transition-state theory on ωB97M-V//r2SCAN+rVV10 gives the etch step (*O)SiF3 + HF(g) → *OH + SiF4(g) (HF breaking the last Si-O back bond; once the site has reacted with 2 HF) on α-cristobalite SiO2(101) with 4.9 single silanols per nm² (1.63 nm² cell) (remark: r2SCAN+rVV10 missed its lab check on barriers) a log10 of the rate of passing over the activation barrier in s⁻¹ per available site, gas reactant at 1 Torr, 25 °C of -9.3, a log10 of the rate of passing over the activation barrier in s⁻¹ per available site, gas reactant at 1 Torr, 250 °C of -4.5, a log10 of the rate of passing over the activation barrier in s⁻¹ per available site, gas reactant at 1 Torr, 600 °C of -1.8, a base-10 logarithm of the forward rate constant in s⁻¹ at 25 °C, with the adsorbed state as the initial state of -8.7, a base-10 logarithm of the forward rate constant in s⁻¹ at 250 °C, with the adsorbed state as the initial state of 0.3 and a base-10 logarithm of the forward rate constant in s⁻¹ at 600 °C, with the adsorbed state as the initial state of 5.1.
transition-state theory on RPBE//r2SCAN+rVV10 gives the reaction PH3(g) → PH2* + H* (dissociative adsorption) at two bonded surface atoms (bare Si and bare Si) on otherwise H-terminated Si(110) (surface supercell of 1.25 nm²) (remark: r2SCAN+rVV10 missed its lab check on barriers) a log10 of the gas-surface reaction rate in s⁻¹ per free site at a reactant gas pressure of 1 Torr and 400 °C of 1.2, a log10 of the gas-surface reaction rate in s⁻¹ per free site at a reactant gas pressure of 1 Torr and 600 °C of 1.4, a log10 of the gas-surface reaction rate in s⁻¹ per free site at a reactant gas pressure of 1 Torr and 800 °C of 1.6, a log10 of the gas-surface reaction rate in s⁻¹ per free site at a reactant gas pressure of 1 Torr and 1000 °C of 1.8, a base-10 logarithm of the rate constant (s⁻¹) at 400 °C, with the adsorbed state as the initial state of 9.3 and a base-10 logarithm of the rate constant (s⁻¹) at 600 °C, with the adsorbed state as the initial state of 10.1.